DFT (LDA) gives lead cadmium selenide (Pb$_{3}$CdSe$_{4}$) (space group I4/mmm) a ΔH$_{f}$ of -0.50 eV per atom.
r2SCAN-L predicts that ordered Ga$_{0.8}$Al$_{0.2}$As$_{0.4}$Sb$_{0.6}$ (space group Imm2) (remark: doubtful: it includes the strain energy of another functional's geometry) has a ΔH$_{f}$ of -0.30 eV per atom.
rev-vdW-DF2 predicts that hafnium zirconium niobium nitride (Hf$_{2}$Zr$_{2}$NbN$_{5}$) (space group R$\bar{3}$m) (remark: doubtful: it includes the strain energy of another functional's geometry) has a ΔH$_{f}$ of -1.91 eV per atom.
DFT-r2SCAN predicts that Ti$_{5}$Mo$_{4}$Fe intermetallic (space group P4/mmm) has a ΔH$_{f}$ of -0.03 eV per atom.
DFT-PBEsol gives gadolinium manganese oxide (Gd$_{2}$Mn$_{2}$O$_{7}$) (space group C2/m) a ΔH$_{f}$ of -2.44 eV per atom.
DFT-r2SCAN predicts that lanthanum bismuth oxide (LaBiO$_{2}$) (space group R$\bar{3}$m) has a ΔH$_{f}$ of -2.50 eV per atom.
LAK predicts that D019 Ti$_{3}$Sn (remark: doubtful: it includes the strain energy of another functional's geometry) has a ΔH$_{f}$ of -0.22 eV per atom.
DFT-HSE06 gives hafnium rhodium zinc silicide (HfRh$_{4}$Zn$_{2}$Si) (space group P4/mmm) a ΔH$_{f}$ of -0.99 eV per atom.
DFT-PBEsol gives Co$_{7}$Ir intermetallic (space group P4/mmm) a ΔH$_{f}$ of 0.14 eV per atom.
DFT (LDA) gives NbCoNi intermetallic (space group Cmcm) a ΔH$_{f}$ of -0.27 eV per atom.
MACE-MPA-0 (machine-learned potential) predicts that Y3CuS6 (space group P-1) has a ΔH$_{f}$ of -1.49 eV per atom.
DFT-HSE06 predicts that HfTaW2Ge2 (space group P4mm) has a ΔH$_{f}$ of -0.22 eV per atom.
PET-MAD-S 1.6 (machine-learned potential) gives ordered In$_{0.4}$Ga$_{0.6}$P$_{0.8}$Sb$_{0.2}$ (space group Cm) a ΔH$_{f}$ of -0.37 eV per atom.
rev-vdW-DF2 predicts that rubidium thallium scandium chloride (Rb$_{2}$TlScCl$_{6}$) (space group P4/mmm) has a ΔH$_{f}$ of -1.88 eV per atom.
DFT-HSE06 predicts that MgAgInSe$_{2}$S (space group P1) (P1 ordered phase, 56% dissimilar pairs) has a ΔH$_{f}$ of -0.84 eV per atom.
BEEF-vdW gives La$_{3}$Rh$_{2}$CdGa$_{2}$ intermetallic (space group Amm2) a ΔH$_{f}$ of -0.65 eV per atom.